Q: What does r²SCAN give for Ca4PbTe5 (I4/mmm) (sheared by +1.8% between the [100] and [001] axes)?
A: The total energy per atom referenced to zero strain is 0.612 meV/atom and the tangential stress is 0.329 GPa.

Task: estimate the r²SCAN result for LuCuO2 (R-3m) (+2% biaxial strain in the (10-10) plane).
Answer: total energy per atom referenced to zero strain 10.18 meV/atom and half-trace of the in-plane stress tensor (compression negative) 5.508 GPa

Q: What does PET-OMat-S (machine-learned potential) give for NiZrF6 (Fm-3m) (biaxially strained by -1.5% in the (001) plane)?
A: The total energy per atom referenced to zero strain is 5.333 meV/atom and the half-trace of the in-plane stress tensor (compression negative) is -3.610 GPa.

Q: What does GGA-PBEsol give for ScAl2CNO (R-3m) (uniaxial strain ε = -1.5% along [11-20])?
A: The total energy per atom referenced to zero strain is 2.586 meV/atom and the σ_uniaxial (tensile > 0) is -4.992 GPa.

Q: What does TM give for Al2SiTe (I-42d) (sheared by +1.5% between the [001] and [100] axes)?
A: The total energy per atom referenced to zero strain is 0.685 meV/atom and the tangential stress is 0.566 GPa.

Task: estimate the r²SCAN result for BaScSiF (P4/nmm) (biaxially strained by -1.5% in the (100) plane).
Answer: total energy per atom referenced to zero strain 3.217 meV/atom and half-trace of the in-plane stress tensor (compression negative) -1.390 GPa

Q: What does vdW-DF-C09 give for ordered GaTe0.25Se0.25S0.5 (Cm) (biaxially strained by +2% in the (100) plane)?
A: The total energy per atom referenced to zero strain is 6.164 meV/atom and the half-trace of the in-plane stress tensor (compression negative) is 1.909 GPa.

Q: What does optB88-vdW give for InGeSbSe4 (R3m) (+6.75% shear strain between [11-20] and [0001])?
A: The total energy per atom referenced to zero strain is 6.572 meV/atom and the tangential stress is 1.148 GPa.